Simulation summary

formula  space group  case  functional  result
Zn2AuMg3  No. 123  -  r2SCAN  electronic DOS in a window of about ±0.2 eV centered on the Fermi energy 0.269 states/eV per atom; orientationally averaged unscreened plasma frequency 8.130 eV; in-plane Drude plasma frequency 8.313 eV; intraband plasma energy for polarisation parallel to the c axis 7.750 eV; (ρλ)_avg over directions 9.516 10⁻¹⁶ Ω m²; basal-plane resistivity scaling figure of merit (ρ_0λ) 9.157 10⁻¹⁶ Ω m²
AlGa2BP4  No. 38  uniaxially strained by -3% along [010]  HLE16  mean electronic dielectric constant ε_∞ 8.335; orientationally averaged refractive index in the long-wavelength limit 2.887
SnInCaH  No. 156  -  HISS  c13 16.51 GPa; c33 52.26 GPa; c44 20.10 GPa; Poisson's ratio ν_H in the Hill approximation 0.253; longitudinal acoustic velocity (polycrystalline average) 3.865 km s⁻¹; transverse elastic wave velocity in the polycrystal 2.223 km s⁻¹
InAl4N5  R3m  -  PET-OMat-S (machine-learned potential)  average volume per atom 11.7 Å3/atom